compound, symmetry, case, method, remark, result
SiCl4 adsorbed on bare Cu(111), -, "coverage 1.14 per nm², reacted: split into SiCl3 (on Cu) and Cl (on Cu), 1 Si-Cl bond opened", vdW-DF2, the same calculation in r2SCAN+rVV10 missed its lab check; other products may be lower, reactive adsorption energy from the gas (negative if exothermic) -0.62 eV
"H atom transfer from adsorbed CH3CHCHC(CH3)O to the Al-terminated RuAl(100) surface, leaving CH3CCHC(CH3)O*", -, -, optB88-vdW//rev-vdW-DF2, the same calculation in rev-vdW-DF2 missed its lab check, activation barrier from the adsorbed reactant 1.33 eV; energy of the transition state relative to the gas-phase reactant -1.50 eV
gas-phase dissociative ionization e⁻ + MgH(vinyl) → Mg(vinyl)⁺ + H + 2 e⁻, -, -, CCSD(T)//ωB97X-D3(BJ), not checked against measurements, thermochemical threshold energy at 0 K 9.67 eV
a-SiO2 with 4.1 OH/nm², -, "etch step (*O)3Si(OH) + HF(g) → (*O)3SiF + H2O(g) (HF replacing OH), Si site with initial Si–O bond lengths of 1.60, 1.63, 1.64 and 1.64 Å, cell area 1.45 nm²", ωB97M-V//r2SCAN+rVV10, "r2SCAN+rVV10 missed its lab check on barriers; one patch of a glass that a learned potential made; one site of one small amorphous model; the surface is metastable, as it has a lower form", activation barrier (from the adsorbed state) 1.28 eV; transition-state energy (relative to the separated reactants) 0.79 eV; reverse barrier (from the adsorbed products) 1.35 eV
interstitial Ru in a-Si:H with 10 at.% H, -, "charge state +1, averaged over cells", HSE06 on r2SCAN geometries, not checked against measurements; a learned potential made the glass; a saddle is unconfirmed; a lower path may be missing; an electronic state is unsure; charge or spin leaves the guest in some cells, barrier to migrate 10 Å from its lowest site 2.16 eV
amorphous MoO3 with 4.1 OH per nm² (a model of molybdenum's native oxide), -, "reaction O-H* + Hf(OiPr)4 → O-Hf(OiPr)3* + iPrOH (Hf(OiPr)4 = tetraisopropoxohafnium), 1.46 nm² cell, gas at 10 Pa", transition-state theory on optB88-vdW//r2SCAN+rVV10, not checked against measurements; an upper limit; one patch of a glass that a learned potential made; with estimated vibrations, Arrhenius activation energy of desorption of the gaseous product (250 °C) 0.74 eV; log10 of the rate constant of desorption of the gaseous product in s⁻¹ (250 °C) 8.7
the gas-phase reaction RuCpEt(CO)2 + H2 → RuCpH(CO)2 + C2H6, -, -, PBE0-D3(BJ), not checked against measurements, reaction enthalpy at 298 K -84.2 kJ/mol; reaction entropy at 298 K and 1 bar 34 J/(mol K)
amorphous Si3N4 functionalized with NH2 (4.3/nm²) and NH (4.3/nm²), -, "etch step (*N)3Si(NH2) + HF(g) + H2O(g) → (*N)2SiF(NH2) + *NH + H2O(g) (HF breaking the Si-N back bond, with H2O as the proton's relay), initial d(Si-N) = 1.73, 1.73, 1.79, 1.79 Å at the reacting Si, 1.79 Å bond broken, cell area 1.16 nm²", HSE06-D3(BJ)//r2SCAN+rVV10, "one patch of a glass that a learned potential made; one site of one small amorphous model; the surface is metastable, as it has a lower form", "calculated gap of the thin slab with its surface states (before the step) 4.34 eV; highest occupied level of the slab (before the step, relative to vacuum) -5.17 eV; lowest unoccupied level of the slab (before the step, relative to vacuum) -0.83 eV"
tetragonal (P42/nmc) Hf0.5Zr0.5O2 with V on 6.25% of the cation sites and N on 3.12% of the anion sites, -, "stress-free, one quasi-random Hf15Zr15V2O62N2 cell", r2SCAN+rVV10, -, density 8.049 g/cm³
AlN(10-10) with one NH2 on each surface Al atom and one H on each surface N atom, -, "O atom (in C4H10AlO; bonded to C and Al; accepting 2 H bonds from N) of the adsorbed product of the step N-H* + AlMe2(OiPr) → N-AlMe(OiPr)* + CH4, surface coverage 1.08 nm⁻²", HSE06 ΔSCF on r2SCAN+rVV10 geometries, "its lab check passed, but had no case like this; the product may have lower forms", "core-level O 1s binding energy (from the vacuum level of the adsorbate-free surface, calibrated to one measured line) 535.27 eV"
rock-salt magnesium monoxide, -, "B_Mg-Na_Mg, charge 0, Cs symmetry, local vibrational mode: the highest of 4", RPBE at r2SCAN's lattice, "its lab check passed, but had no case like this", harmonic wavenumber 1163 cm-1
"Ge-substituted Pca2₁ Hf0.5Zr0.5O2, 6.25% of cation sites", -, "uniform switching through the tetragonal structure, (111) film, ε_biax = +1%, one quasirandom Hf15Zr15Ge2O64 cell", r2SCAN+rVV10, the tetragonal structure is distorted, mean travel of the anions relative to the cations 0.458 Å; effective charge of an anion over its travel -1.92 e
amorphous InGaZnO4 quenched at 3 K/ps, -, "O atom (bonded to 1 In and 2 Ga; to 1 In, 2 Ga and 1 Zn without the defect; 2.42 Å from the defect) at an O vacancy (charge 0; the missing O was bonded to 1 In and 2 Ga; nearest metals Ga at 1.7 Å, In at 1.9 Å, Ga at 2.4 Å, In at 3.3 Å and Ga at 3.4 Å)", HSE06 on r2SCAN geometries, such values missed their lab check; a learned potential made the glass, quadrupole coupling C_Q of ¹⁷O 4.11 MHz
"N2O adsorbed on Si0.5Ge0.5(100), with OH on each dimer's Si and H on its Ge, on alternate sides of the row", -, "coverage 0.82 per nm², intact", RPBE-D3//r2SCAN+rVV10, "not checked against measurements; one random arrangement of the alloy; at best metastable, as a reacted form is lower in r2SCAN+rVV10", adsorption energy (negative if bound) -0.22 eV
gaseous Pd(CO), -, name: carbonylpalladium, CCSD(T)//ωB97X-D3(BJ), not checked against measurements, vertical ionization energy 8.66 eV; adiabatic ionization energy 8.57 eV; vertical electron affinity 0.51 eV; adiabatic electron affinity 0.57 eV; anion vertical detachment energy 0.55 eV
hydroxylated (111) surface of bixbyite-type Y2O3 with a bridging OH coverage of 3.1 nm⁻², -, "Cl atom (in Cl3Hf; bonded to Hf; accepting an H bond from O) of the adsorbed product of the step O-H* + HfCl4 → O-HfCl3* + HCl, surface coverage 0.52 nm⁻²", r2SCAN ΔSCF on r2SCAN+rVV10 geometries, not checked against measurements; the product may have lower forms, core-level Cl 2p3/2 binding-energy shift (relative to Cl bonded to Hf in gaseous HfCl4) -3.12 eV; initial-state part of the Cl 2p3/2 shift (relative to Cl bonded to Hf in gaseous HfCl4) -2.20 eV; final-state (screening) part of the Cl 2p3/2 shift (relative to Cl bonded to Hf in gaseous HfCl4) -0.92 eV
gaseous AlCl(NH2)2, -, name: diamidochloroaluminium, CCSD(T)//ωB97X-D3(BJ), -, vertical ionization energy 9.89 eV
*CH2NH → *CH2N + *H on C54-TiSi2(111) (Si-terminated), -, -, rev-vdW-DF2, this method missed its lab check, activation barrier from the adsorbed reactant 1.27 eV; energy of the transition state relative to the gas-phase reactant -0.50 eV
isolated neutral Br–Tc atom pair, -, most stable electronic state found within the spin-unrestricted approach, scalar-relativistic r2SCAN, -, expectation value of S² (0.3 Å apart) 2.02; expectation value of S² (0.35 Å apart) 0.00; expectation value of S² (0.4 Å apart) 0.00; expectation value of S² (0.45 Å apart) 0.00; expectation value of S² (0.5 Å apart) 2.01; expectation value of S² (0.6 Å apart) 2.01
pristine (100) surface of TiN, -, "reaction [C4H9S]* + WCl5 → Cl* + [C4H9S]WCl4 at a full inhibitor layer of butanethiol (bound by BuSH → C4H9S* + ½ H2; 5.6 per nm²), less one molecule per cell,, cell footprint 1.78 nm²", optB88-vdW//r2SCAN+rVV10, not checked against measurements; other bonds change too; the reference layer relaxed to a lower form, reaction energy (from the separated reactants to the separated products) 0.19 eV
otherwise H-covered Si(001)-2×1, -, "reaction Si2H5* + H* → SiH2* + SiH4(g) (elimination from an adsorbed fragment; the group's SiH3 leaves with the other site's H) at neighbouring atoms of two dimers in one row (Si-Si2H5 and Si-H), 2.36 nm² cell", r2SCAN+rVV10, not checked against measurements, activation barrier 2.56 eV; reverse barrier (from the adsorbed products) 1.54 eV
In2O3 in the amorphous state, -, "O atom (bonded to 4 In at 2.08 to 2.26 Å), pristine, quenched model 3", HSE06 on r2SCAN geometries, such values missed their lab check; a learned potential made the glass, quadrupole coupling C_Q of ¹⁷O 1.76 MHz
one Ir atom on free-standing monolayer h-BN with a six-atom hole (one ring), -, -, r2SCAN+rVV10, this method missed its lab check, "binding energy (at its deepest site, against the free atom, positive if bound) 7.13 eV; energy relative to bulk Ir (at its deepest site) 0.45 eV; energy relative to an adatom on the pristine sheet (at its deepest site) -6.06 eV"
moly disilicide, #139, "free-standing [001] nanowire (d = 1.02 nm), periodic Mo16Si32 cell of 48 atoms, current parallel to the wire, at 300 K", RPBE on rescaled r2SCAN geometries, not checked against measurements; the k-mesh may miscount a channel, ballistic conductance (Fermi level shifted by -0.2 eV) 8.21 G₀; ballistic conductance (Fermi level shifted by -0.1 eV) 5.99 G₀; ballistic conductance (Fermi level shifted by +0.1 eV) 3.88 G₀; ballistic conductance (Fermi level shifted by +0.2 eV) 3.48 G₀
dissociation of adsorbed SiHCl into adsorbed SiCl and H on W(110), -, -, harmonic transition-state theory on rev-vdW-DF2, this method missed its lab check on barriers, "log10 of the forward rate constant in s⁻¹ (200 °C) 13.0; log10 of the forward rate constant in s⁻¹ (300 °C) 13.0; log10 of the forward rate constant in s⁻¹ (400 °C) 13.1; log10 of the backward rate constant in s⁻¹ (300 °C, per site at unit coverages) 9.0"
amorphous In-Ga-Zn oxide (In:Ga:Zn = 4:2:3), -, "Zn atom (neighbours O at 1.88, 1.90 and 1.98 Å; H at 1.75 Å; nearest metal Ga at 2.98 Å; 1.75 Å from the defect) at an O vacancy holding one H (charge 0; as H on metal; the missing O was bonded to 2 In and 1 Zn; nearest metals In at 1.8 Å, Zn at 2.0 Å, In at 2.2 Å, In at 3.5 Å and Ga at 3.5 Å)", HSE06 on r2SCAN geometries, a learned potential made the glass; it may ionize in a larger cell; this form is never the stable one in HSE06, net s spin on the atom (in its PAW sphere) 0.006 electrons; net p spin on the atom (in its PAW sphere) 0.025 electrons; net d spin on the atom (in its PAW sphere) 0.016 electrons
amorphous In-Ga-Zn oxide (In:Ga:Zn = 1:4:1), -, "O atom (bonded to 2 In and 2 Ga at 1.92 to 2.15 Å), defect-free, quenched sample 1", LAK on r2SCAN geometries, such values missed their lab check; a learned potential made the glass, quadrupole coupling C_Q of ¹⁷O 2.20 MHz
polar o-HfO2 co-doped on the cation sublattice with Gd (6.25%) and Nb (6.25%), -, "zero pressure, single Hf28Gd2Nb2O64 SQS realization, uniform (no nucleation or domain walls) switching through the tetragonal phase", r²SCAN, not checked against measurements; probably an upper bound, switching barrier 60.3 meV per formula unit
gaseous Hf(C5H5)2Cl2, -, "from the crystal with space group P-1, 4 formula units per primitive cell, hypothetical packing copied from the Zr analogue", rev-vdW-DF2, -, dipole moment 4.30 D; lowest harmonic wavenumber 21 cm-1; mean Hf-Cl bond length 2.398 Å; mean Hf-C bond length 2.508 Å
gaseous Rh(CO)(N2), -, name: carbonyl(dinitrogen)rhodium, ωB97M-V//ωB97X-D3(BJ), "not checked against measurements; unsure, as CCSD(T) disagrees", vertical electron affinity 0.98 eV; adiabatic electron affinity 1.13 eV; anion vertical detachment energy 1.60 eV
"Sr-doped tetragonal HfO2 (P42/nmc, 6.25% cation substitution, 3.12% of O sites vacant for charge compensation) with dopants sequentially filling adjacent cation planes perpendicular to the b axis of the polar phase", -, fully relaxed Hf30Sr2O62 supercell, HSE06 on r2SCAN+rVV10 geometries, "not checked against measurements; the tetragonal cell is distorted, and is tetragonal only on average", calculated band gap (counting any defect levels) 5.57 eV
Al3Pt5, #55, "geometry optimized at the r²SCAN level, axis convention c < a < b", HSE06, -, ballistic conductance per area (across the (001) plane) 0.333 ×10¹⁵ S/m²; ballistic conductance per area (across the (100) plane) 0.327 ×10¹⁵ S/m²; ballistic conductance per area (across the (010) plane) 0.450 ×10¹⁵ S/m²; ballistic conductance per area (across the (110) plane) 0.365 ×10¹⁵ S/m²; ballistic conductance per area (across the (101) plane) 0.332 ×10¹⁵ S/m²; ballistic conductance per area (across the (011) plane) 0.361 ×10¹⁵ S/m²